formula, case, theory, remark, log10 of the zero-point-corrected forward rate per second (at 125 °C), log10 of the zero-point-corrected forward rate per second (at 400 °C), log10 of the zero-point-corrected reverse rate per second (at 125 °C), log10 of the zero-point-corrected reverse rate per second (at 400 °C)
O vacancy near the interface of nitrided SiO2 on Si(001), "1.1 Å into the Si from interface 1, total charge 0, reaction: Si-Si + H2 → Si-H + H-Si", HSE06 + transition-state theory with a kT/h prefactor, one path at one site in one model; not checked against measurements, -9.8, -0.3, -7.3, 1.2